First-principles data

crystal; symmetry; case; functional; remark; result
monoclinic (P21/c) ZrO2; -; clamped to the polar phase's (011) plane at -1% biaxial strain, in its own lowest orientation; HSE06 on r2SCAN+rVV10 geometries; not checked against measurements; "highest filled level relative to the polar Pca21 film's (aligned at the anions) -0.12 eV; lowest empty level relative to the polar Pca21 film's (aligned at the anions) -0.16 eV"
bare Si(100), with buckled dimers (p(2×2)); -; "band of the rock of CH3 bonded to Si (mixed with the antisymmetric Si-C stretch of CH3 bonded to Si; the 2nd highest in wavenumber of 3 such; 2 modes per cell) at the reacting site after the step SiMe3(NMe2) → SiMe3* + NMe2*, 1.2 nm² cell"; r2SCAN+rVV10; "not checked against measurements; the product may have lower forms"; infrared intensity (per cell, field normal to the surface) 1.4 km/mol
HF-mediated Si–N bond cleavage in the Si(NH2)3-NH2 cluster model of SiN_x in water; -; no further explicit solvent waters, etchant at 1 M, associative pathway; ωB97M-V/C-PCM//B3LYP-D4; "this method missed its lab check; ωB97M-V's Si-N barriers are far below those from measured etch rates"; "Gibbs energy barrier at 25 °C (largest rise from the reactants or any minimum reached first) 35.0 kJ/mol; log10 of the Eyring rate per bond in s⁻¹ (25 °C, 1 mol/L of etchant) 6.7"
tungsten carbide (WC); P-6m2, hexagonal; vacancy-assisted Sn migration, W-substitutional, in a pair with V_W, rich limits at Δμi = 0 or zero vacancy formation energy, whichever is reached first, without other compounds; PBEsol on r2SCAN geometries; "the same calculation in r2SCAN missed its lab check; diffusion in real samples may be far faster"; "activation energy of diffusion with equilibrium vacancies (W-rich) 10.10 eV; activation energy of diffusion with equilibrium vacancies (C-rich) 9.61 eV"
4H-SiC; -; C-on-Si antisite complexed with Si-site vanadium, 4H polytype, charge +1, Cs symmetry, local vibrational mode: the 6th highest of 6 found about its light atoms, mainly a stretch of C-C, in a phonon gap; r2SCAN meta-GGA; "its lab check passed, but had no case like this; the defect has a further local mode, which wasn't calculated"; "harmonic wavenumber 653 cm-1; harmonic wavenumber (¹³C in place of ¹²C at the defect's C) 646 cm-1; harmonic wavenumber (¹³C in place of ¹²C at a C 1.67 Å from the defect's C) 644 cm-1"
2H-MoS2; P63/mmc; O on S's site next to Ti on Mo's site, 2H polytype, at the measured lattice, charge -2, atom: O with 1 Ti at 2.02 Å and 2 Mo at 2.06 Å, part of the defect; HSE06 ΔSCF on r2SCAN geometries; such values missed their lab check; core-level O 1s binding-energy shift (relative to O on S's site at charge 0) -1.32 eV
the reaction C2H4* → 2 CH2* on Si-terminated HfSi(210) (axes b < c < a); -; -; optB88-vdW//rev-vdW-DF2; not checked against measurements; reaction energy (each species adsorbed separately) -0.31 eV
amorphous In-Ga oxide (In:Ga = 1:5); -; "Ga atom (with a share of the trapped electrons; neighbours O at 1.85, 1.89 and 1.95 Å; nearest metal In at 2.53 Å; 4.82 Å from the defect) at interstitial H (charge -1; as a hydroxyl; nearest metals Ga at 2.2 Å, Ga at 2.4 Å, In at 2.7 Å, In at 3.0 Å and Ga at 3.2 Å)"; LAK ΔSCF on r2SCAN geometries; "not checked against measurements; a learned potential made the glass; metals trap two of the electrons, and in HSE06 such forms are almost never as stable as charge +1; includes a lasting rearrangement of the glass; without the cell's charged background, about 0.2 eV higher per unit of positive charge"; core-level Ga 2p binding-energy shift (relative to its element's mean in the defect-free film) -0.39 eV
CCCHO(ads) → CHCC(ads) + O(ads) on the Rh(100) surface; -; -; non-spin-polarized r2SCAN+rVV10//rev-vdW-DF2 in VASP; "the same calculation in rev-vdW-DF2 missed its lab check; these minima needn't be the lowest"; "forward barrier from the local minimum just before the transition state 1.377 eV; reverse barrier from the local minimum just after the transition state 0.879 eV"
polar Pca2₁ ZrO2 with cation-site fractions of 6.25% Mg and 6.25% Mo; -; cell relaxed to zero stress, single Zr28Mg2Mo2O64 SQS, lowest-energy polarization inversion path found with no imposed uniformity, 32 f.u.; DFT-LDA; "not checked against measurements; the saddle is unconfirmed"; switching barrier 28.5 meV per formula unit
the transition state of the gas-phase silylation MoHCp(CO)3 + Si2H6 → Mo(SiH3)Cp(CO)3 + SiH4; -; singlet path; ωB97X-D3(BJ); -; "magnitude of the imaginary frequency 368 cm-1; Mo-Si distance (additional bond between the two reactants) 2.77 Å; Mo-Si Mayer bond order (additional bond between the two reactants) 0.45; total Hirshfeld charge on the first reactant's atoms 0.36 e"
the aqueous cleavage of the Ga-As bond of GaCl2(H2O)-AsH2 (a cluster model of GaAs) by HBr; -; 3 further explicit waters, etchant at 1 mol/L, its parts already together, a path on which the metal first binds the new group; ωB97M-V/C-PCM//B3LYP-D4; "this method missed its lab check; the metal has fewer neighbors than in many solids, so may react far more easily than its film; the metal may hold too few waters; ωB97M-V's barriers on metals are below measured ones"; "Gibbs energy barrier at 25 °C (largest rise from the reactants or any minimum reached first) 48.7 kJ/mol; log10 of the Eyring rate per bond in s⁻¹ (25 °C, 1 mol/L of preassociated etchant) 4.3"